The metal atom (of those within 4 Å) whose 1s level changes most at an O vacancy (charge +2) in a-InGaZnO (In:Ga:Zn = 3:2:1) was studied in r2SCAN meta-GGA (remark: such values missed their lab check, which had only other elements; a learned potential made the glass; some sites aren't minima in HSE06; some sites include a lasting rearrangement of the glass), where its mean magnitude of the ¹¹⁵In quadrupolar coupling constant C_Q over 18 sites where that atom is In equals 260 MHz, its magnitude of the ¹¹⁵In NQCC C_Q, lowest of 18 In-occupied sites equals 183 MHz, its largest ¹¹⁵In NMR quadrupolar coupling magnitude C_Q among 18 sites where the atom in question is indium equals 341 MHz and its site-to-site variation in the absolute ¹¹⁵In quadrupole coupling constant C_Q (1σ, 18 indium sites) equals 48 MHz. Within LAK on r²SCAN geometries, an O atom (bonded to 2 In, 1 Ga and 1 Zn at 1.89 to 2.23 Å) in amorphous In-Ga-Zn oxide (In:Ga:Zn = 4:1:1) (defect-free, quenched sample 7) (remark: such values missed their lab check; a learned potential made the glass) is found to have an electric quadrupole coupling constant C_Q of the O-17 nucleus of -1.77 MHz. Within r²SCAN+rVV10, a freestanding (011)-oriented ZrO2 thin film 8 cation layers thick, cut from the ferroelectric orthorhombic Pca2_1 phase (polarization along c, 2 F⁻ adsorbed on the positive surface and 2 O replaced by F on the negative surface per 38 Å² cell) (remark: not checked against measurements; includes the effect of the field from its faces' net charge; the bare film is only metastable; it may have no barrier to the lower form; only metastable) is found to have a per-pair energy of placing charges on the bare film's surfaces by reaction with HF and elimination of H2O (negative means energetically favourable) of -2.810 eV. a short-circuited Rh(111)/Hf0.5Zr0.5O2(111)/Rh(111) capacitor with the film in the ferroelectric Pca2_1 phase (6 cation planes thick, ordered alloy, fcc Rh strained to fit the film, abrupt single-domain model, polarization counted from cubic fluorite, with 1/2 O removed for each outermost cation at its top interface, polarized away from the top interface) was studied in LDA on r²SCAN+rVV10 geometries (remark: not checked against measurements), where its out-of-plane internal field E_int in the film (positive if parallel to the polarization) equals 2.2 MV/cm. an O vacancy near the interface of HfO2 on GaN(0001) (0.8 Å into the amorphous HfO2 from interface 1, the Ga face, (0001), of GaN against HfO2, total charge +1, reaction: H in the O vacancy → the vacancy + H on a nearby anion) was studied in HSE06 hybrid DFT (remark: one path at one site in one model; not checked against measurements), where its forward energy barrier equals 1.98 eV. The Ti-C pair (Ti_Si–C_i) in 4H-SiC (4H polytype, charge -1, spin 1/2, on the quasi-cubic site of Si, about Cs symmetry, nucleus: Si with 4 C at 1.84 to 1.91 Å, 4.39 Å from the atom with the most spin, mean of 2 alike) was studied in HSE06 hybrid DFT (remark: the isotropic part lacks core polarization), where its smallest-magnitude principal value of the ²⁹Si hyperfine tensor equals -13.8 MHz, its ²⁹Si A-tensor principal component of second-largest magnitude equals -14.0 MHz and its ²⁹Si A-tensor eigenvalue of greatest magnitude equals -17.2 MHz. Within rev-vdW-DF2, dissociation of adsorbed Rh(CH3C(O)CHC(CH2)O)(C2H4)2 into adsorbed Rh(C2H4)2 and adsorbed CH3C(O)CHC(CH2)O on Rh(100) (remark: this method missed its lab check; the barrier may be too low, as DFT didn't follow the whole path; the saddle is mainly another motion than the bond's breaking) is found to have an Ea from the adsorbed reactant of 0.51 eV. Within LAK on r²SCAN geometries, a Ga atom (neighbours O at 1.85, 1.87 and 1.88 Å; H at 1.65 Å; nearest metal Zn at 2.97 Å; 1.65 Å from the defect) at an O vacancy holding two H (charge +2; as one H on metal and a hydroxyl; the missing O was bonded to 1 Ga and 3 Zn; nearest metals Ga at 1.7 Å, Zn at 2.1 Å, Zn at 2.3 Å, Zn at 2.9 Å and Ga at 3.4 Å) in amorphous Ga-Zn-O with Ga:Zn = 1:2 (remark: such values missed their lab check; a learned potential made the glass) is found to have a C_Q (e²qQ/h) of ⁷¹Ga of -11.7 MHz and an asymmetry parameter η of the electric field gradient tensor of 0.62.